compound; space group; method; result
rubidium bismuth uranium selenide (Rb3Bi3USe8); R-3m; r2SCAN+rVV10; m* of holes parallel to the (001) plane 10 m_0
C16H20CoMo6N6O22; P-1; r2SCAN+rVV10; hole effective mass along [001] 5.8 m_0
C21H14N2O3; P2_1; r2SCAN+rVV10; hole effective mass along b 9.9 m_0
terbium erbium actinium oxide (TbErAc2O6); P2_1/c; r²SCAN; "effective hole mass along a direction 2° from the a axis 2.2 m_0; hole effective mass along b 4.1 m_0; valence-band hole effective mass at an angle of 2° to the reciprocal axis c* 4.7 m_0"
rubidium sodium yttrium chloride (RbNa2YCl6); R3; r2SCAN+rVV10; "m* of holes parallel to the (001) plane 5.6 m_0; hole effective mass along [001] 22 m_0"
Ca2As2O7; P-1; r²SCAN; "valence-band hole effective mass at an angle of 13° to the reciprocal axis c* 3.4 m_0; effective hole mass along a direction 14° from the a axis 7.4 m_0; hole effective mass at 5° from the normal to the ac plane 40 m_0"
zinc titanium oxide (Zn2TiO4); C2/m; r²SCAN; "valence-band hole effective mass at an angle of 17° to the reciprocal axis c* 1.2 m_0; hole effective mass along b 1.7 m_0; effective hole mass along a direction 17° from the a axis 2.9 m_0"
KHICl; Pm; r2SCAN+rVV10; "hole effective mass along b 0.56 m_0; hole mass 2° off the bc-plane normal 24 m_0"